DFT results

We ran PET-OMAD-S (machine-learned potential) on ScAlO3 (R32) and found that its lowest zone-center optical phonon frequency (negative if imaginary) is 208.6 cm⁻¹, its direction-averaged lattice contribution to the thermal conductivity at 300 K is 10.55 W/(m K), its lattice thermal conductivity perpendicular to the c axis at 300 K is 11.21 W/(m K), its κ_L along the c axis at 300 K is 9.251 W/(m K) and its average lattice thermal conductivity of the isotopically pure crystal at 300 K is 10.56 W/(m K). When RbKZnSn (#11) (+3.6% isotropic strain within the (001) plane) is calculated with PBEsol, the lowest zone-center optical phonon frequency (negative if imaginary) is 40.65 cm⁻¹. When Ge3Si2C (#156) is calculated with PBEsol, the lowest zone-center optical phonon frequency (negative if imaginary) is 68.55 cm⁻¹. We ran HSE06 on Cd4S3Se (I4/mmm) and found that its lowest zone-center optical phonon frequency (negative if imaginary) is 49.35 cm⁻¹. When W2CoIr3 (#166) is calculated with PBEsol (remark: not the ground state), the lowest zone-center optical phonon frequency (negative if imaginary) is -114.7 cm⁻¹. When CsScO2 (#194) is calculated with LDA, the lowest zone-center optical phonon frequency (negative if imaginary) is 51.58 cm⁻¹, the relative permittivity ε_r (electronic contribution, averaged over directions) is 4.708, the direction-averaged n(0) is 2.170 and the Δn (n_e − n_o) is -0.095. When Y4Au3Li (#123) is calculated with HSEsol, the lowest zone-center optical phonon frequency (negative if imaginary) is 40.19 cm⁻¹. We ran SevenNet-0 (machine-learned potential) on LaCr2Si2C (P4/mmm) (+1% uniaxial strain along [001], other dimensions held) and found that its lowest zone-center optical phonon frequency (negative if imaginary) is 100.8 cm⁻¹. We ran r2SCAN on In2Ga3As4Sb (#160) (using the In2Ga3P4Sb cell parameters) and found that its lowest zone-center optical phonon frequency (negative if imaginary) is 32.32 cm⁻¹. We ran PBEsol on SrCa5O6 (#12) ((001)-plane biaxial strain: -1.5%, cell clamped out of plane) and found that its lowest zone-center optical phonon frequency (negative if imaginary) is 158.3 cm⁻¹, its relative permittivity ε_r (electronic contribution, averaged over directions) is 3.882 and its direction-averaged n(0) is 1.970. When RhIn2 (Fm-3m) is calculated with PET-OMAD-S (machine-learned potential), the lowest zone-center optical phonon frequency (negative if imaginary) is 143.3 cm⁻¹. When TeSe3O (P1) (+2% biaxial strain in the (010) plane, other dimensions held) is calculated with r2SCAN, the lowest zone-center optical phonon frequency (negative if imaginary) is 33.88 cm⁻¹. We ran PBEsol on Ba2Zn2AsSbF2 (P4mm) (remark: doubtful: the smearing may have much effect on the result) and found that its lowest zone-center optical phonon frequency (negative if imaginary) is 47.53 cm⁻¹. When Cd4Hg2STe5 (#156) (+1% isotropic strain within the (0001) plane) is calculated with r2SCAN, the lowest zone-center optical phonon frequency (negative if imaginary) is 11.39 cm⁻¹. We ran PBEsol on Cs2HgClBr3 (Immm) (-1% biaxial strain in the (100) plane) and found that its lowest zone-center optical phonon frequency (negative if imaginary) is 27.63 cm⁻¹, its relative permittivity ε_r (electronic contribution, averaged over directions) is 3.829 and its direction-averaged n(0) is 1.957. We ran MACE-MPA-0+D3(BJ) (machine-learned potential) on TeAsBr (#186) (using the TeAsCl cell parameters) and found that its lowest zone-center optical phonon frequency (negative if imaginary) is 30.29 cm⁻¹. We ran r2SCAN on Cs3Li3P2 (#166) and found that its lowest zone-center optical phonon frequency (negative if imaginary) is 34.99 cm⁻¹. When LiLa2AuO2Se2 (P-4m2) (+2.4% biaxial strain in the (001) plane, other dimensions held) is calculated with PBEsol, the lowest zone-center optical phonon frequency (negative if imaginary) is 26.95 cm⁻¹. We ran r2SCAN on Sn3Ge5 (#115) (-1.5% isotropic strain within the (110) plane) and found that its lowest zone-center optical phonon frequency (negative if imaginary) is 51.25 cm⁻¹. When SnBiTe3 (R-3) is calculated with HSE06+D3(BJ), the lowest zone-center optical phonon frequency (negative if imaginary) is 31.89 cm⁻¹. When PtS2Cl2 (#12) (uniaxially strained by +2.4% along [010]) is calculated with PET-MAD-S 1.6+D3(BJ) (machine-learned potential), the lowest zone-center optical phonon frequency (negative if imaginary) is 98.40 cm⁻¹. We ran WC on Au3VSe4 (#215) and found that its lowest zone-center optical phonon frequency (negative if imaginary) is 31.45 cm⁻¹. When Nb4AuC2S (P-6m2) is calculated with MACE-MPA-0 (machine-learned potential), the lowest zone-center optical phonon frequency (negative if imaginary) is 58.96 cm⁻¹. When La2AsSe (#123) is calculated with N12, the lowest zone-center optical phonon frequency (negative if imaginary) is 87.73 cm⁻¹. When HfNb5Pd2 (#71) ((100)-plane biaxial strain: +2%, cell clamped out of plane) is calculated with PBEsol, the lowest zone-center optical phonon frequency (negative if imaginary) is 53.68 cm⁻¹. We ran HSE06 on NaLi2MoF6 (R-3) (-1.5% uniaxial strain along [0001]) and found that its lowest zone-center optical phonon frequency (negative if imaginary) is 109.0 cm⁻¹. We ran r2SCAN on HfZr3In2 (#164) and found that its lowest zone-center optical phonon frequency (negative if imaginary) is 69.18 cm⁻¹. We ran HSE06 on La5Ag (P4/mmm) (+3% biaxial strain in the (110) plane) and found that its lowest zone-center optical phonon frequency (negative if imaginary) is 38.05 cm⁻¹. When LaSc3O6 (#146) is calculated with SevenNet-0 (machine-learned potential), the lowest zone-center optical phonon frequency (negative if imaginary) is 120.1 cm⁻¹. Measurements on unstrained SnO2 (P42/mnm) find a thermal conductivity of 0.302 W/(cm K) (ceramic, 310.5 K, 98 wt% SnO2, bulk density 6.56 g/cm3). Measurements on unstrained SnO2 (rutile, P42/mnm) find a thermal conductivity of 55 W/(m K) (in the basal plane). Measurements on unstrained SnO2 (tetragonal, P42/mnm) find a thermal conductivity of 51.4 W/(m K) (single crystal, along c, 298 K, laser flash). When rutile SnO2 (uniaxially strained by -4.5% along [110]) is calculated with r2SCAN, the lowest zone-center optical phonon frequency (negative if imaginary) is 85.02 cm⁻¹, the direction-averaged lattice contribution to the thermal conductivity at 300 K is 38.64 W/(m K), the lattice thermal conductivity perpendicular to the c axis at 300 K is 34.53 W/(m K), the κ_L along the c axis at 300 K is 46.85 W/(m K) and the average lattice thermal conductivity of the isotopically pure crystal at 300 K is 40.42 W/(m K). We ran r2SCAN on In2AsN (#123) (under 4 GPa pressure) and found that its lowest zone-center optical phonon frequency (negative if imaginary) is -170.3 cm⁻¹. When CsLuO2 (#194) is calculated with r2SCAN, the lowest zone-center optical phonon frequency (negative if imaginary) is 34.65 cm⁻¹, the relative permittivity ε_r (electronic contribution, averaged over directions) is 3.934, the direction-averaged n(0) is 1.983 and the Δn (n_e − n_o) is -0.048.